Simulation summary

Formula, Symmetry, Theory, Result, measured
Nb6VMo, "I4/mmm, tetragonal", r2SCAN meta-GGA, magnetic moment on the vanadium atom 1.41 μ_B, -
Zr2Co3Ni4, Fmmm, r2SCAN meta-GGA, magnetic moment on the zirconium atom -0.17 μ_B; magnetic moment on the nickel atom 0.16 μ_B, -
ZrFeCo, Imma, r2SCAN meta-GGA, magnetic moment on the zirconium atom -0.53 μ_B; magnetic moment on the iron atom 2.56 μ_B; magnetic moment on the cobalt atom 1.37 μ_B, -
NbTe2, "P63/mmc, hexagonal", r2SCAN+rVV10, magnetic moment on the niobium atom 0.63 μ_B, -
Sr2TiRuO6, "P4/mmm, tetragonal", r2SCAN meta-GGA, magnetic moment on the ruthenium atom 1.10 μ_B, -
Cr3MnIr12, "P4/mmm, tetragonal", r2SCAN meta-GGA, magnetic moment on the manganese atom 3.43 μ_B, -
NaAg2CeCl6, "P21/c, monoclinic", r2SCAN+U, magnetic moment on the cerium atom 0.99 μ_B, -
Ba4RhSn, "C2/c, monoclinic", r2SCAN meta-GGA, magnetic moment on the tin atom 0.03 μ_B, -
TiNb2Se4S2, "R3m, rhombohedral", r2SCAN+rVV10, magnetic moment on the titanium atom -0.05 μ_B, -
ScFeRu, "Imma, orthorhombic", r2SCAN meta-GGA, magnetic moment on the scandium atom -0.44 μ_B; magnetic moment on the iron atom 2.74 μ_B; magnetic moment on the ruthenium atom 0.64 μ_B, -
VRuIrGa, "F-43m, cubic", r2SCAN meta-GGA, magnetic moment on the vanadium atom 1.03 μ_B; magnetic moment on the ruthenium atom -0.10 μ_B, -
NiRhO4, "P2/m, monoclinic", r2SCAN+U, magnetic moment on the nickel atom -1.06 μ_B; magnetic moment on the rhodium atom 0.47 μ_B, -
MoCo2Zn, "Fm-3m, cubic", r2SCAN meta-GGA, magnetic moment on the cobalt atom 1.15 μ_B; magnetic moment on the zinc atom -0.04 μ_B, -
CuV2(P2O7)2, "P21/c, monoclinic", r2SCAN+U, magnetic moment on the copper atom -0.68 μ_B; magnetic moment on the vanadium atom 1.52 μ_B, -
CoPdAu, "P4/nmm, tetragonal", r2SCAN meta-GGA, magnetic moment on the cobalt atom 2.18 μ_B; magnetic moment on the palladium atom 0.17 μ_B, -
ScVFe, "Imma, orthorhombic", r2SCAN meta-GGA, magnetic moment on the scandium atom 0.36 μ_B; magnetic moment on the vanadium atom 1.38 μ_B; magnetic moment on the iron atom -2.39 μ_B, -
Na2RuTeO6, "R3, rhombohedral", r2SCAN meta-GGA, magnetic moment on the ruthenium atom 1.17 μ_B, -
SrMn(PO4)2, "P-1, triclinic", r2SCAN+U, magnetic moment on the manganese atom 2.64 μ_B, -
MnTiO4, "I-4m2, tetragonal", r2SCAN+U, magnetic moment on the manganese atom 2.63 μ_B, -
CuV5O12, "C2, monoclinic", r2SCAN+U, magnetic moment on the copper atom -0.07 μ_B, -
Li2CaPuF8, I-4, r2SCAN meta-GGA, magnetic moment on the plutonium atom 3.56 μ_B, -
CoTi3Te6, "R-3, rhombohedral", r2SCAN meta-GGA, magnetic moment on the tellurium atom -0.04 μ_B, -
Pd8PtAu3, "P-1, triclinic", r2SCAN meta-GGA, magnetic moment on the platinum atom 0.39 μ_B, -
CsCaMnCl5, "C2/c, monoclinic", r2SCAN+U+rVV10, magnetic moment on the manganese atom 4.35 μ_B, -
LiCeO2, "P21/c, monoclinic", r2SCAN+U, magnetic moment on the cerium atom 0.93 μ_B, -
ZrMn4Ni15, "P4/mmm, tetragonal", r2SCAN meta-GGA, magnetic moment on the zirconium atom -0.10 μ_B, -
YScMg4, "F-43m, cubic", r2SCAN meta-GGA, magnetic moment on the yttrium atom 0.16 μ_B; magnetic moment on the scandium atom 0.34 μ_B, -
Mg2MoPt9, "P4/mmm, tetragonal", r2SCAN meta-GGA, magnetic moment on the molybdenum atom 0.34 μ_B, -
InPu2Br6, "P-31m, trigonal", r2SCAN+U, magnetic moment on the plutonium atom 5.21 μ_B, -
Pu2Ti2O5S2, "I4/mmm, tetragonal", r2SCAN meta-GGA, magnetic moment on the plutonium atom 4.37 μ_B; magnetic moment on the titanium atom 0.10 μ_B; magnetic moment on the sulfur atom -0.05 μ_B, -
FeNi3, "P4/mmm, tetragonal", r2SCAN meta-GGA, magnetic moment on the iron atom 2.96 μ_B, "FeNi3 (Cu3Au type, Pm-3m): ordered moment = 2.99 μB (for Fe, ordered state)"
Sc2Mn3Ru, "C2/m, monoclinic", r2SCAN meta-GGA, magnetic moment on the scandium atom -0.22 μ_B; magnetic moment on the ruthenium atom 0.10 μ_B, -